Q: What does RPBE give for the (010) surface plane of orthorhombic Er3Ru2Ge3 (Cmcm, orthorhombic)?
A: The RPBE-calculated nitrogen adsorption energy ΔE_N* is -0.41 eV.

Task: estimate the RPBE result for the (001) surface plane of tetragonal OsAl2 (I4/mmm, tetragonal).
Answer: RPBE-calculated nitrogen adsorption energy ΔE_N* -0.92 eV, RPBE-calculated oxygen adsorption energy ΔE_O* -1.54 eV and RPBE adsorption energy of N relative to that of O 0.61 eV

Task: estimate the RPBE result for the (0001) surface plane of trigonal Li7BaBi (P3m1, trigonal).
Answer: RPBE-calculated nitrogen adsorption energy ΔE_N* -1.73 eV

Task: estimate the RPBE result for the (001) surface plane of monoclinic Ca2Y6Th2Sc2C15 (P2/m, monoclinic).
Answer: RPBE-calculated nitrogen adsorption energy ΔE_N* -1.09 eV

Task: estimate the RPBE result for the (010) surface plane of orthorhombic Ca3CrN3 (Cmcm, orthorhombic).
Answer: RPBE-calculated nitrogen adsorption energy ΔE_N* -0.95 eV

Q: What does RPBE give for the (10-110) surface plane of rhombohedral Zr5C3N2 (R-3m, rhombohedral)?
A: The RPBE-calculated nitrogen adsorption energy ΔE_N* is -0.14 eV.

Q: What does RPBE give for the (103) surface plane of tetragonal LaCo2As2 (I4/mmm, tetragonal)?
A: The RPBE-calculated nitrogen adsorption energy ΔE_N* is 0.56 eV.

Q: What does RPBE give for the (0001) surface plane of rhombohedral Y2Ru3Ga (R-3m, rhombohedral)?
A: The RPBE-calculated nitrogen adsorption energy ΔE_N* is -1.52 eV.